DFT results

r²SCAN+SOC run on TaWS₂Se₂, antimony on the selenium site (Sb_Se) (next to 1 Ta and 2 W) in a sheet, substituted fraction x = 1/12 (remark: doubtful: it includes the strain energy of another functional's geometry) finished: substitutional energy = 2.0 eV
SCAN+rVV10 run on MgTa2O6 [P42/mnm], Cd substituting for Ta, 1 in 8 (remark: doubtful: it includes the strain energy of another functional's geometry) finished: substitutional energy = 12.4 eV